{"compound": "diamond cubic Si", "space_group": "Fd-3m, #227", "system": "Cu substitutional, charge +1, spin 1, about C3v symmetry, nucleus: Si with 4 Si at 2.35 to 2.38 Å, 5.87 Å from the atom with the most spin, mean of 3 alike", "method": "hybrid DFT (HSE06)", "remark": "the ground state is unsure; the isotropic part lacks core polarization", "eigenvalue of A(²⁹Si) closest to zero [MHz]": -3.33, "²⁹Si hyperfine parameter A_2 (principal values ordered by magnitude) [MHz]": -3.60, "²⁹Si HF tensor principal value A_ii (largest in magnitude) [MHz]": -8.83}